{"compound": "anatase TiO₂", "space_group": "No. 141", "system": "Mg atom occupying a Ti lattice site (Mg_Ti), overall spin moment 2 μB when the defect charge is +2, 1 μB when it is +1", "method": "HISS", "remark": "the same atoms are lower as another defect; such barriers missed their lab check, and real ones can be far lower", "classical capture barrier from the configuration-coordinate curves (electron capture at charge +2) [eV]": 0.47}